With PBEsol, with the gap widened to HSE06's, we obtain for RbInSe₂ [I4/mcm, tetragonal] (carriers: electrons) an electronic permittivity with the gap widened to HSE06's of 5.0 and a static permittivity with the gap widened to HSE06's of 8.6.

With PBEsol, with the gap widened to HSE06's, we obtain for AuCl [Cmme, orthorhombic] (carriers: holes) an electronic permittivity with the gap widened to HSE06's of 4.9 and a static permittivity with the gap widened to HSE06's of 5.6.

With PBEsol, with the gap widened to HSE06's, we obtain for 2H-GaS an electronic permittivity with the gap widened to HSE06's of 5.8 and a static permittivity with the gap widened to HSE06's of 8.0.

Calculations on Sr₂MgO₂Cl₂ [I4/mmm, tetragonal] (carriers: both) with PBEsol, with the gap widened to HSE06's yield an electronic permittivity with the gap widened to HSE06's of 3.2 and a static permittivity with the gap widened to HSE06's of 10.4.

Calculations on LiRhSeS [P3m1, trigonal] (carriers: holes) with PBEsol, with the gap widened to HSE06's yield an electronic permittivity with the gap widened to HSE06's of 11.7 and a static permittivity with the gap widened to HSE06's of 16.7.

With PBEsol, with the gap widened to HSE06's, we obtain for NaBeN [P-6m2, hexagonal] (carriers: holes) an electronic permittivity with the gap widened to HSE06's of 4.2 and a static permittivity with the gap widened to HSE06's of 8.7.

Calculations on Pb₃TeI₃Cl [P-3m1, trigonal] (carriers: electrons) with PBEsol, with the gap widened to HSE06's yield an electronic permittivity with the gap widened to HSE06's of 7.5 and a static permittivity with the gap widened to HSE06's of 53.5.

With PBEsol, with the gap widened to HSE06's, we obtain for NaH [P6₃/mmc, hexagonal] (carriers: holes) an electronic permittivity with the gap widened to HSE06's of 2.6 and a static permittivity with the gap widened to HSE06's of 6.8.

Calculations on Na₂O [Fm-3m, cubic] (carriers: electrons) with PBEsol, with the gap widened to HSE06's yield an electronic permittivity with the gap widened to HSE06's of 2.8 and a static permittivity with the gap widened to HSE06's of 6.4.

With PBEsol, with the gap widened to HSE06's, we obtain for rocksalt BaTe [Fm-3m, cubic] (carriers: electrons) an electronic permittivity with the gap widened to HSE06's of 5.3 and a static permittivity with the gap widened to HSE06's of 12.4.

Calculations on WB2Se3S [P3m1] (carriers: holes) with PBEsol, with the gap widened to HSE06's yield an electronic permittivity with the gap widened to HSE06's of 8.8 and a static permittivity with the gap widened to HSE06's of 9.3.

With PBEsol, with the gap widened to HSE06's, we obtain for NaNbS₂ [P6₃/mmc, hexagonal] (carriers: electrons) an electronic permittivity with the gap widened to HSE06's of 9.7 and a static permittivity with the gap widened to HSE06's of 11.3.

With PBEsol, with the gap widened to HSE06's, we obtain for LiRaF₃ [Pm-3m, cubic] (carriers: electrons) an electronic permittivity with the gap widened to HSE06's of 2.5 and a static permittivity with the gap widened to HSE06's of 14.6.

With PBEsol, with the gap widened to HSE06's, we obtain for Cs₂KSb [F-43m, cubic] (carriers: electrons) an electronic permittivity with the gap widened to HSE06's of 6.4 and a static permittivity with the gap widened to HSE06's of 17.8.

With PBEsol, with the gap widened to HSE06's, we obtain for RbBiS2 [R-3m] an electronic permittivity with the gap widened to HSE06's of 6.9 and a static permittivity with the gap widened to HSE06's of 36.5.

Calculations on Pb₂TeI₂ [P-3m1, trigonal] (carriers: electrons) with PBEsol, with the gap widened to HSE06's yield an electronic permittivity with the gap widened to HSE06's of 8.7 and a static permittivity with the gap widened to HSE06's of 39.5.